Computed values

formula; system; functional; remark; NQCC C_Q for ¹⁷O [MHz]; asymmetry parameter η of the electric field gradient tensor
amorphous InGaZnO4 with a low mass density of 4.75 g cm⁻³; "O atom (neighbours Ga at 1.91 Å (which has 4 O), Zn at 2.04 Å (4 O), In at 2.19 Å (5 O), In at 2.40 Å (4 O); 2.81 Å from the defect) at interstitial H (charge -1; as H on metal; nearest metals In at 1.8 Å, Ga at 2.7 Å, Zn at 2.8 Å, Ga at 3.1 Å and In at 3.3 Å)"; DFT-r2SCAN; "such values missed their lab check; a learned potential made the glass; usually not the lowest form at this charge"; -2.83; 0.69